Q: What does MACE-MPA-0 (machine-learned potential) give for ScTiAu4Al2 in P4/mmm?
A: The volume is 17.3 Å³ per atom.